{"formula": "Cd4MgSe2Te3", "sg": "Cm", "xc": "TASK", "calculated max. energy gap near EF [eV]": 2.104, "calculated energy separation between the highest filled and lowest empty states [eV]": 2.104}
{"formula": "Al10CuNiMo4", "sg": "Pmmm", "case": "V_Mo× (site 1 of 3), 32-site supercell, all Δμ = 0 relative to the elemental phases", "xc": "HSE06", "remark": "doubtful: it includes the strain energy of another functional's geometry", "formation enthalpy [eV]": 2.0}